{"formula": "Al1 Co1 Mn1 Si1", "sg": "F4̄3m, cubic", "case": "(110) facet, 7.9 Å film", "xc": "r2SCAN", "remark": "doubtful", "work function [eV]": 4.79}
{"formula": "NbP", "sg": "I41md", "case": "(110) surface, 4.7 Å film", "xc": "LDA", "work function [eV]": 4.88}